DFT results

crystal; space group; case; theory; remark; result
Zn2Sn2As3P; C2; (31-1) surface; r2SCAN+rVV10; may be polar; surface energy 0.93 J m-2
orthorhombic VMnP; Pnma; -; DFT-r2SCAN; -; calculated band gap 0.00 eV